Simulation summary

[TASK] Ga2AlAsSe3 (No. 8) (remark: doubtful): directionally averaged hole effective mass (harmonic mean) = 0.814 m0